Simulation summary

Q: What does B2GP-PLYP-D3(BJ)//ωB97X-D3(BJ) give for the gas-phase dissociative ionization e⁻ + SiH2(NEt2) → SiH2⁺ + NEt2 + 2 e⁻ (remark: not checked against measurements)?
A: The thermochemical threshold at 0 K is 11.92 eV.

Task: estimate the a collision-limit estimate on r²SCAN-D4//PBE0-D3(BJ) result for the gas-phase reaction InMe2Et → InMe2 + Et (remark: not checked against measurements).
Answer: log₁₀ of the upper-bound high-pressure-limit rate coefficient in s⁻¹ at 200 °C -4.8, log₁₀ of the upper-bound high-pressure-limit rate coefficient in s⁻¹ at 300 °C -0.6 and log₁₀ of the upper-bound high-pressure-limit rate coefficient in s⁻¹ at 400 °C 2.3

Task: estimate the r²SCAN-D4//ωB97X-D3(BJ) result for the gas-phase dissociative electron attachment e⁻ + In(OEt)3 → In(OEt)2 + OEt⁻ (remark: not checked against measurements).
Answer: thermochemical threshold at 0 K 1.12 eV

Task: estimate the ωB97M-V//ωB97X-D3(BJ) result for the gas-phase dissociation ZnMe(StBu)⁻ → ZnMe⁻ + StBu (remark: not checked against measurements).
Answer: energy of dissociation at 0 K 2.69 eV

Task: estimate the PBE0-D3(BJ)//ωB97X-D3(BJ) result for the reactant complex for gas-phase oxidative addition of NH3 to Ni(PF3)3 to give NiH(NH2)(PF3)3 (singlet spin state) (remark: not checked against measurements).
Answer: ΔH(298 K) relative to separated reactants -97.4 kJ mol⁻¹

Task: estimate the rev-vdW-DF2 result for TiCl4 adsorbed on W(110)-(2×1)-O with 0.5 ML O in threefold hollows (undissociated, 0.88 molecules/nm²) (remark: not checked against measurements; partly dissociated, with a bond stretched by over 18%; at best metastable, as a reacted form is lower in r2SCAN+rVV10).
Answer: E_ad (negative values indicate attraction to the surface) -1.33 eV

Task: estimate the r²SCAN result for the (B_C + H_i) complex in 4H-carborundum (P63mc) (4H polytype, charge 0, Cs symmetry, atom: the defect's H, with 1 B and 2 Si as neighbours).
Answer: Einstein frequency along the stiffest axis (all other atoms fixed) 2486 cm-1, Einstein-oscillator wavenumber ν̃_E for one atom vibrating along its second-stiffest axis in an otherwise rigid lattice 1515 cm-1 and Einstein wavenumber along the softest principal axis (all other atoms fixed) 303 cm-1

Task: estimate the ωB97X-D3(BJ) result for the TS of the silylation SiH3N(CH3)2(g) + SiHCl3(g) → SiH3SiCl3(g) + HN(CH3)2(g) (step 1 of the 2-step singlet mechanism).
Answer: H–N distance (bond formed in the reaction) 1.03 Å and MBO(H–N) for the bond formed during the reaction 0.87

Q: What does RPBE on rescaled rev-vdW-DF2 geometries give for Al in place of one Cu atom in the top plane of the Cu(100) surface (remark: the same calculation in rev-vdW-DF2 missed its lab check on pure metals)?
A: The ΔE_sub (Al from Al(s), Cu to Cu(s)) is -0.57 eV and the energy of the impurity at this site relative to the same kind of site 5.4 Å deep (negative means more stable here) is 0.12 eV.

Task: estimate the r²SCAN result for a free-standing 0.84 nm thick (110) film of RhAl (Pm-3m) (4 atomic layers, 300 K, current along [1-10]) (remark: not checked against measurements).
Answer: ballistic conductance per width G/W at -0.2 eV relative to the Fermi level 5.01 G₀/nm, ballistic conductance per width G/W at -0.1 eV relative to the Fermi level 4.89 G₀/nm, ballistic conductance per width G/W at +0.1 eV relative to the Fermi level 4.87 G₀/nm and ballistic conductance per width G/W at +0.2 eV relative to the Fermi level 5.49 G₀/nm

Task: estimate the GGA-PBEsol result for Ca-doped tetragonal (P42/nmc) ZrO2 with Ca on 3.12% of cation sites and compensating vacancies on 1.56% of O sites (on a (001) polar-phase template at -1% epitaxial strain, in its own energetically favored orientation, one Zr31CaO63 quasirandom configuration) (remark: the same calculation in r2SCAN+rVV10 missed its lab check).
Answer: relative energy (polar Pca2_1 film = 0) 13.8 meV per formula unit

Task: estimate the HISS result for O-vacancy defect near the interface between Al2O3 and Si(001) (defect 4.3 Å deep in amorphous Al2O3 from its interface (no. 1) with the top surface of (001)-oriented Si, at a site bound to 3 Al) (remark: one site in one model; one charge is only metastable; includes a wider rearrangement of the stack; not converged with the cell's size; an unsure charge correction; a lower structure may be missing; the same calculation in HSE06 missed its lab check).
Answer: +2/+1 trap level above the silicon valence band edge 2.33 eV

Q: What does r²SCAN+rVV10 give for the reaction O-H* + Hf(MeCp)2Me(OMe) → O-Hf(MeCp)2(OMe)* + CH4 (first ligand exchange) on α-Al2O3(0001), hydroxylated, 15.3 bridging OH groups/nm² (1.37 nm² surface cell)?
A: The product-state bond length of the newly formed Hf–O bond is 1.94 Å.

Q: What does transition-state theory on optB88-vdW//r²SCAN+rVV10 give for the reaction [C4H9S]* + AlMe2(OiPr) → Me* + [C4H9S]AlMe(OiPr)* (AlMe2(OiPr) = isopropoxodimethylaluminium) at a full inhibitor layer of butanethiol (bound by BuSH → C4H9S* + ½ H2; 5.7 per nm²), less one molecule per cell, on clean ruthenium (0001) surface (1.57 nm² slab cell, gas phase at 10 Pa) (remark: not checked against measurements; from a constrained structure, not a true saddle; the top may be a constrained point on the way into the layer; with estimated vibrations)?
A: The decadic logarithm of the rate coefficient in s⁻¹ for reaction out of the adsorbed state at 250 °C is 8.9.

Q: What does r²SCAN + Landauer transport give for the (11-23) twinning boundary in the WC-type phase of TaN (remark: this method missed its lab check on pure metals' clean boundaries; sensitive to the cell, as the crystal has few channels)?
A: The spin-up RA product is 71.9 fΩ m² and the specific resistance of the spin-down channel is 153 fΩ m².

Task: estimate the r²SCAN+rVV10 on rescaled rev-vdW-DF2 geometries result for W in place of one Al atom in the top plane of the Al/Ni-terminated NiAl(110) surface (remark: the same calculation in rev-vdW-DF2 missed its lab check on pure metals).
Answer: ΔE_sub (W from W(s), Al to Al(s)) 2.83 eV and energy of the impurity at this site relative to the same kind of site 4.2 Å deep (negative means more stable here) 0.24 eV